Calculated properties

## rhombohedral Zn₃Pb₂Se₃Te₂ in R3m
HSE06 results
theoretical band gap: 1.0 eV

## hexagonal LiAgNaSb in P6₃mc
r2SCAN results
remark: doubtful: the gap is so narrow that the bands may be crossed or inverted
theoretical band gap: 0.1 eV

## hexagonal Ta₂N in P3̄1m
HSE06 results
theoretical band gap: 0.0 eV
experiment: Ta2N (hexagonal, P63/mmc): band gap = 0 eV (metallic, no gap)

## Hf3N in P6322
revTPSS results
theoretical band gap: 0.0 eV

## rhombohedral Al₄InAsSb₄ in R3m, +0.75% uniaxial strain along [11-20]
r2SCAN results
theoretical band gap: 0.3 eV

## wurtzite SiC
HSE06 results
theoretical band gap: 3.2 eV
experiment: band gap = 3.2 eV (2H)

## monoclinic NbTaSnO₆ in Cm
HSEsol results
theoretical band gap: 3.0 eV

## stannite HgCu₂GeTe₄ in I4̄2m
mBJ results
remark: doubtful: so small a gap may close between the k-points
theoretical band gap: 0.1 eV